DFT results

Within DFT (PBEsol), the band of the bend of OH bonded to Hf and Si (one mode per cell) at the reacting site after the step O-H* + Hf(OEt)4 → O-Hf(OEt)3* + EtOH on OH-terminated α-cristobalite SiO2(101) with 4.9 single Si-OH groups per nm² (1.6 nm² cell) (remark: not checked against measurements; the product may have lower forms) is found to have an infrared intensity (per cell, field normal to the surface) of 87 km/mol.